[r2SCAN+rVV10] tetragonal BiLiSrTe [I4/mmm]: volume per atom = 29.4 Å³/atom
[DFT (r2SCAN)] Chevrel phase CdMo6Se8: enthalpy of formation = -0.60 eV/atom
[r2SCAN+rVV10] orthorhombic B8Cl2Nb5 [Immm], wavelength: 633, thickness: 10: minimum plasma frequency over polarization directions = 0.46 eV, reflectance R at λ = 633 nm = 56 %, −Re(ε)/Im(ε) at a wavelength of 633 nm = 0.29, lightness index L* = 76, CIE a* = 2, colour coordinate b* = 10
[r2SCAN+rVV10] rhombohedral Cl6Li3P [R3]: volume per atom = 26.6 Å³/atom
[r2SCAN+rVV10] monoclinic As2BRb3 [C2/c]: frequency of the softest optical mode at the Brillouin-zone center = 45 cm⁻¹, highest zone-centre vibrational frequency including the LO shift = 1025 cm⁻¹
[HSE06+D3] InTeCl [Pnma]: enthalpy of formation = -0.78 eV/atom
[a learned potential, at 300 K with vibrations, on a structure that the potential relaxed and DFT didn't] hexagonal Sn4Zr5 [P6_3/mcm]: finite-temperature volume V at 300 K (MLIP, vibrations included) = 21.94 Å³/atom
[r2SCAN+rVV10] LiBr·H2O [Pmma] (remark: without LO-TO splitting): highest phonon wavenumber at q = 0 (without LO–TO splitting) = 3511 cm⁻¹